Computed values

Sr2AgO3 (Cmcm) | r²SCAN with independent particles and HSE06's gap | polarization-dependent absorption edge shift 0.27 eV | high-frequency dielectric constant ε∞ in the independent-particle approximation 5.89 | photovoltaic efficiency limit for an absorber thickness of 500 nm 22.5 % | α(589 nm) 11.66 per μm
Fe2Pt2O7 (#2), gap: G0W0, wavelength: 589, thickness: 500 | r²SCAN+U with independent particles and G0W0's gap | polarization-dependent absorption edge shift 0.15 eV | α(589 nm) 0.16 per μm | photovoltaic efficiency limit for an absorber thickness of 500 nm 15.8 % | high-frequency dielectric constant ε∞ in the independent-particle approximation 7.28
In2GaAsS3 (#156) | r²SCAN with independent particles and HSE06's gap | polarization-dependent absorption edge shift 0.16 eV | high-frequency dielectric constant ε∞ in the independent-particle approximation 7.48 | photovoltaic efficiency limit for an absorber thickness of 500 nm 22.9 % | α(589 nm) 2.19 per μm
Rb3ReO5 (P-1), gap: HSE06, wavelength: 589, thickness: 500 | r²SCAN with independent particles and HSE06's gap | polarization-dependent absorption edge shift 0.07 eV | α(589 nm) 0.00 per μm | photovoltaic efficiency limit for an absorber thickness of 500 nm 0.0 % | high-frequency dielectric constant ε∞ in the independent-particle approximation 3.07 | Abbe no. 24.7
Ca2IrNbO6 (#14) | r²SCAN with independent particles and HSE06's gap | polarization-dependent absorption edge shift 0.02 eV | high-frequency dielectric constant ε∞ in the independent-particle approximation 5.82 | photovoltaic efficiency limit for an absorber thickness of 30 nm 2.9 % | α(589 nm) 0.00 per μm
SnWO4 (#13) | r²SCAN+U with independent particles and r²SCAN+U's gap | polarization-dependent absorption edge shift 0.28 eV | high-frequency dielectric constant ε∞ in the independent-particle approximation 5.24 | α(589 nm) 0.00 per μm | photovoltaic efficiency limit for an absorber thickness of 30 nm 3.1 %